We ran a collision-limit estimate on CCSD(T)//PBE0-D3(BJ) on the gas-phase reaction ReEt(CO)5 → ReEt(CO)4 + CO (remark: not checked against measurements) and found that its log10 of an upper bound on the high-pressure rate constant in s⁻¹ (200 °C) is 4.8, its log10 of an upper bound on the high-pressure rate constant in s⁻¹ (300 °C) is 7.0 and its log10 of an upper bound on the high-pressure rate constant in s⁻¹ (400 °C) is 8.5. When Ru interstitial migration in TaN in P-6m2, #187 is calculated with r²SCAN, the Bader charge of Ru (at the transition state) is -0.68 e, the magnetic moment of Ru (at the transition state) is 0.0 μB, the relaxation volume (at the transition state) is 23.5 Å³, the shortest Ru-N distance (at the transition state) is 2.04 Å and the shortest Ru-Ta distance (at the transition state) is 2.31 Å. When a single W adatom on Ru(0001) with Si in a quarter of its top layer is calculated with transition-state theory on RPBE with PBEsol's prefactor (remark: not checked against measurements; the added element's arrangement is assumed), the rate per path of hopping in the easiest direction (25 °C) is 69 s⁻¹, the rate per path of hopping in the easiest direction (100 °C) is 9100 s⁻¹, the rate per path of hopping in the easiest direction (250 °C) is 2.4e+06 s⁻¹ and the rate per path of hopping in the easiest direction (400 °C) is 5.2e+07 s⁻¹. We ran HSE06 on a Va(Ga)-Va(P) pair in cubic GaP (charge -1, spin 1/2, about Cs symmetry, nucleus: Ga with 4 P at 2.36 to 2.38 Å, 3.71 Å from the atom with the most spin, mean of 2 alike) (remark: this charge is never the stable one; the isotropic part lacks core polarization) and found that its isotropic ⁶⁹Ga hyperfine coupling a is 29.5 MHz and its axial ⁶⁹Ga hyperfine coupling b (A∥ = a + 2b) is 2.09 MHz. When the reaction Si-O + NH3 → Si-NH2 + H-O of one molecule with one Si-O bond in MgSiO3 (amorphous) (at one 1.65 Å bond picked for a low transition state, with the attacked Si bonded to 4 O, and the leaving O to 1 Si and 2 Mg at angles of 93° and 113° to the bond, in the product) is calculated with r²SCAN+rVV10 (remark: a learned potential made the glass; other bonds change too), the distance from the attacked Si to the leaving O is 3.30 Å, the distance from the attacked Si to the molecule's N is 1.77 Å, the distance from the molecule's N to the transferred H is 2.89 Å and the distance from the leaving O to the transferred H is 0.96 Å. When the reaction NH2* + HexSH → C6H13S* + NH3 (HexSH = hexanethiol) on amorphous Si3N4 with 4.3 NH2 and 4.3 NH per nm² (1.16 nm² cell, gas at 10 Pa) is calculated with transition-state theory on HSE06-D3(BJ)//r²SCAN+rVV10 (remark: r2SCAN+rVV10 missed its lab check on sticking probabilities; a higher saddle may lie on the way; its edge-sharing tetrahedra may be unusually reactive; one patch of a glass that a learned potential made; the slab has a lower form), the Arrhenius activation energy of the reaction from the adsorbed state (250 °C) is 1.04 eV, the log10 of the rate constant of the reaction from the adsorbed state in s⁻¹ (250 °C) is 1.5, the log10 of the reverse rate constant in s⁻¹ (250 °C) is 10.7 and the log10 of the reaction probability per collision (250 °C) is -7.5. We ran harmonic transition-state theory on RPBE//rev-vdW-DF2 on the elementary step SiH2Cl2* → SiH2Cl* + Cl* over the silicon-terminated (021) facet of C49-phase TiSi2 (axis convention a < c < b) (remark: DFT didn't follow the whole path; the reactant is unbound in this method, so this means little) and found that its log10 of the forward rate constant in s⁻¹ (200 °C) is 3.1, its log10 of the forward rate constant in s⁻¹ (300 °C) is 4.6 and its log10 of the forward rate constant in s⁻¹ (400 °C) is 5.6. When the point defect F(i) in wurtzite GaN in P63mc, #186 (charge 0, spin 1/2, about Cs symmetry, nucleus: Ga with 4 N at 1.95 Å, 1.95 Å from the atom with the most spin, mean of 2 alike) is calculated with HSE06 (remark: this charge is never the stable one; the isotropic part lacks core polarization), the principal ⁶⁹Ga hyperfine value (smallest in size) is -68.3 MHz, the principal ⁶⁹Ga hyperfine value (middle in size) is -69.8 MHz and the principal ⁶⁹Ga hyperfine value (largest in size) is -74.3 MHz. We ran CCSD(T)//ωB97X-D3(BJ) on the gas-phase dissociation SnH3(vinyl) → SnH2(vinyl) + H (remark: not checked against measurements) and found that its bond dissociation energy at 0 K is 3.20 eV. When the reaction acac* + H2O* → Hacac* + OH* on Ir(211) (Hacac: acetylacetone (enol), acac: acetylacetonate) is calculated with RPBE//rev-vdW-DF2 (remark: not checked against measurements), the reaction energy (each species adsorbed separately) is 0.02 eV. We ran ωB97M-V/SMD//B3LYP-D4 on the aqueous cleavage of the Ge-Sn bond of GeH3-SnH3 (a cluster model of GeSn) by HF2⁻ (3 further explicit waters, etchant at 1 mol/L, direct path with no adduct) (remark: this method missed its lab check) and found that its gas-phase electronic part of the Gibbs energy barrier at 25 °C is 19.1 kJ/mol, its continuum solvation part of the Gibbs energy barrier at 25 °C is 62.2 kJ/mol, its zero-point part of the Gibbs energy barrier at 25 °C is -3.0 kJ/mol, its thermal enthalpy part of the Gibbs energy barrier at 25 °C is 3.0 kJ/mol and its entropic (-TΔS) part of the Gibbs energy barrier at 25 °C is 42.6 kJ/mol. When the [Sn(C6H4O2)(OH)2]²⁻ dianion in the aqueous phase (seesaw, singlet, ligand bound by 2 phenolic O; ligand, in any protonation state: catecholate) is calculated with ωB97M-V/SMD//B3LYP-D4 with 12 explicit outer waters, the total intrinsic atomic orbital charge on the outer waters is -0.69 e. When the point defect Se(O) in baddeleyite-type HfO2 (on the O site with 3 Hf neighbours at a mean 2.08 Å, net spin 0 μB at charge 0 and 1 μB at charge -1) is calculated with HISS (remark: from an extrapolated curve; such barriers missed their lab check, and real ones can be far lower), the Marcus capture barrier (electron capture at charge 0) is 0.10 eV. We ran r²SCAN+rVV10 on (ethylcyclopentadienyl)(pyrrolyl)ruthenium adsorbed on amorphous TiO2 with 4.1 OH/nm² (1.46 nm² cell) (remark: one patch of a glass that a learned potential made) and found that its change in the cell's dipole moment on adsorption (positive if its positive end points outward) is 0.57 e Å, its zero-point correction to the adsorption energy is 0.06 eV and its harmonic entropy of adsorption (250 °C, 1 bar) is -210 J/(mol K). We ran HSE06 on r²SCAN geometries on R3m-phase InGaZnO4 doped on the Ga site at Ge/(Ge + Ga) = 11.1 at.% (1.4×10²¹ Ge atoms/cm³) (crystal with Ga and Zn in separate layers, periodic array of neutral dopants, at the undoped r2SCAN lattice, no spin-orbit coupling) (remark: this method missed its lab check) and found that its rise of the absorption edge (undoped host with as many electrons in rigid bands) is 1.341 eV, its optical effective mass (undoped host with as many electrons in rigid bands) is 0.455 m_e and its unscreened plasma energy (undoped host with as many electrons in rigid bands) is 2.03 eV. When H_i point defect near the interface of a-HfO2 on a-In2O3 (2.1 Å into the amorphous In2O3 from interface 2, bonded to 1 O at charge +1, bonded to 1 In at charge -1, Fermi level at the VBM of amorphous In2O3, against H2 molecules) is calculated with r²SCAN (remark: one site in one model; includes a wider rearrangement of the stack; not converged with the cell's size; its depth differs with its charge; not checked against measurements), the formation energy (charge -1) is 3.25 eV.